When NaAuBr2 (R-3m) (at 0.5 GPa) is calculated with GLLB-SC (remark: doubtful), the direction-averaged hole mass mh (harmonic mean) is 1.082 m0.
We ran LDA (VWN) on Co₃Pt₂Si₁₀ (I4/mmm) (in the unit cell of Co₃Ni₂Si₁₀) and found that its DOS within ~0.4 eV of EF is 0.211 states/eV per atom.
We ran Stillinger-Weber (force field) on wurtzite gallium(III) nitride (P6₃mc) (-3% (112̄0) biaxial strain) and found that its elastic strain energy is 25.38 meV/atom and its mean in-plane stress σ∥ (positive = tensile) is -12.00 GPa.
We ran DFT-LDA on CoCu₂Ni (P3m1) and found that its cell volume per atom is 10 Å^3/atom.
We ran DFT (PBE) on Y2ScInN4 (R-3m) and found that its a-axis length is 3.389 Å, its c-axis length is 32.54 Å, its ρ is 6.057 g/cm³, its mean nearest-neighbour (NN) spacing is 2.365 Å, its shortest N–neighbor distance in the first coordination shell is 2.338 Å and its maximum distance from N to its first-shell neighbors is 2.423 Å.
When Ta₆CN₂ (C2/m) (+2.4% (001) biaxial strain) is calculated with r2SCAN meta-GGA, the DOS within ~0.2 eV of EF is 0.414 states/eV per atom, the elastic strain energy is 18.06 meV/atom and the mean in-plane stress σ∥ (positive = tensile) is 8.652 GPa.
When AlInGa₄As₆ (Cm) (+2.4% (001) biaxial strain) is calculated with PBE0@PBE (remark: doubtful: a single step from semilocal orbitals may not be sound here), the computed energy band gap is 1.3 eV.
When GeBiSb₃S₇ (P3m1) (at a pressure of 2 GPa) is calculated with PBE0@PBE (remark: doubtful: the step to a band edge, which was taken from another method's bands, may not hold here), the computed direct band gap is 1.097 eV.
We ran DFT (PBEsol) on Li₃Pd (I4/mmm) and found that its incompressibility is 39 GPa.
When FeCoNi₂B₄ (Pmm2) (Pmm2 chemical order, 40% hetero-pairs) is calculated with DFT-LDA, the total magnetic moment per atom is 0.2 μB/atom.
When MgZnO₂ (R3̄m) (uniaxial [112̄0] strain of +1%, laterally clamped) is calculated with DFT (PBEsol) (remark: without LO-TO splitting), the top zone-centre optical mode is 606 cm^-1.
We ran DFT (PBEsol) on InAlTe₃ (R3̄) and found that its formation energy per atom is -0.3 eV/atom.